YTi₂Mn₃ in P4/mmm, tetragonal / DFT-PBEsol / volume per atom: 14.8 Å³ per atom